Calculated properties

ωB97X-D3(BJ) predicts that gaseous CHCl=CHCl (name: (Z)-1,2-dichloroethylene) has a C-Cl bond length of 1.712 Å, a C-H bond length of 1.082 Å and a C-C distance of 1.323 Å.